Calculations on monoclinic zirconium titanium molybdenum silicide (ZrTiMo2Si8) (Pm) with DFT (r2SCAN) yield a mean distance between the zirconium site and the 10 closest atoms of 2.782 angstrom.